Simulation summary

When MgAsSe2Br [No. 12] is calculated with DFT-r2SCAN, the volume per atom is 25.4 Å3/atom.
We ran SevenNet-0 (machine-learned potential) on Pb2LaTaO6 [No. 148] and found that its formation energy per atom is -2.36 eV atom⁻¹.
When SrAl2C2 [P-3m1] is calculated with DFT (LDA), the elastic Debye temperature θD is 715.5 K.
When TaV2SiC4 [No. 156] (biaxial ε∥ = -2%, (10-10) plane) is calculated with DFT-r2SCAN, the volume per atom is 11.5 Å3/atom.
When BaAlSnH [No. 156] is calculated with DFT-HSE06, the lowest optical phonon frequency at Γ (imaginary shown as negative) is 96.33 1/cm.
When Ag3AuTeSe [No. 8] is calculated with HSE06+D3(BJ), the calculated bandgap is 0.89 eV.
When AgCdAlTe3 [No. 8] is calculated with r²SCAN0, the calculated Eg (direct) is 2.216 eV.
When Ru2RhNi [No. 10] is calculated with DFT-HSE06 (remark: doubtful: it includes the strain energy of another functional's geometry), the formation energy per atom is 0.23 eV atom⁻¹.
When TiCo2Pt [P4/mmm] (-2.25% biaxial strain in the (001) plane, other dimensions held) is calculated with PBEsol+DMFT, the largest long-lived d-shell local moment in the paramagnetic state is 0.363 Bohr magnetons, the largest instantaneous d-shell moment m_inst is 1.594 Bohr magnetons and the quasiparticle mass renormalization is 1.638.
We ran HISS on ordered YHf0.75Zr0.25Pb [No. 12] (at the lattice parameters of Y4Hf3ZrSb4) and found that its calculated bandgap is 0.00 eV.
When Na2N3I [P4/mbm] is calculated with SevenNet-l3i5 (machine-learned potential), the lowest optical phonon frequency at Γ (imaginary shown as negative) is -32.78 1/cm.
When Pb2IrRhN2 [Pmmm] is calculated with vdW-DF, the electronic density of states near the Fermi level (within about 0.2 eV) is 0.389 states/eV per atom.